PBEsol predicts that Mo4GaSe8 [F-43m] (-0.8% biaxial strain in the (001) plane) has a density of 7.010 g/cm³, a mean distance to the nearest neighbour of 2.437 Å, a shortest distance from Se to its first shell of neighbours of 2.411 Å, a longest distance from Se to its first shell of neighbours of 2.706 Å and a strain normal to the (001) plane of 0.711 %.